DFT results

We ran r2SCAN on AuSnIrS3 (gold tin iridium sulfide) in Cmcm and found that its V/N is 20.6 A^3/atom.